DFT results

- InGaSb2 (Pmn21), (100) surface, 6.6 Å film: LDA calculated electronic band gap 0.5 eV [experimental value: bulk Ga0.5In0.5Sb (alloy, F-43m): band gap = 0.43 eV]
- TlAlF₄ (I4/mcm, No. 140), V_Al[0], 24-atom cell: LDA (remark: doubtful) M_tot per cell 0.010 μ_B, maximum atom-resolved spin moment 0.001 μ_B
- (001)-oriented SrI₂ surface (Pnma, No. 62), 12.8 Å film: PBE specific surface energy 0.2 J/m^2
- SnSi13 (R3), neutral Si vacancy (site 1 of 5), 42-atom cell: mBJ (remark: doubtful) M_tot per cell 0.500 μ_B, maximum atom-resolved spin moment 0.035 μ_B